Crystal  System  Theory  Remark  Result
clean GaAs(110)  C atom (in CH3; bonded to 3 H, and to Ga of the surface) of the adsorbed product of the step AlMe3 → AlMe2* + Me*, coverage 0.74 per nm²  PBEsol ΔSCF on r2SCAN+rVV10 geometries  its lab check passed, but had no case like this; the product may have lower forms  C 1s core ionization energy (relative to the vacuum level of the surface with no adsorbate, calibrated using one experimental peak) 288.04 eV
bare β-Ga2O3(010)  C atom (bonded to 3 H and N; one of 4 alike) of intact adsorbed SiMe2(NMe2)2, coverage 0.73 per nm²  HSE06 ΔSCF on r2SCAN+rVV10 geometries  its lab check passed, but had no case like this; the surface is metastable, as it has a lower form; at best metastable, as a reacted form is lower  C 1s core ionization energy (relative to the vacuum level of the surface with no adsorbate, calibrated using one experimental peak) 292.10 eV
hydroxylated anatase TiO2(001), with 4.7 terminal OH per nm²  C atom (bonded to 2 H, N and C; one of 2 alike) of intact adsorbed trimethyl(pyrrolidino)silane, coverage 0.78 per nm²  r2SCAN ΔSCF on r2SCAN+rVV10 geometries  its lab check passed, but had no case like this; the real surface's full reconstruction is left out; at best metastable, as a reacted form is lower  C 1s core ionization energy (relative to the vacuum level of the surface with no adsorbate, calibrated using one experimental peak) 290.48 eV
bare Pd(111)  C atom (bonded to 3 H and O) of intact adsorbed MeOH, coverage 0.95 per nm²  RPBE ΔSCF on r2SCAN+rVV10 geometries  -  binding energy of the C 1s photoemission line (zero at the Fermi level, calibrated using one measured line) 285.85 eV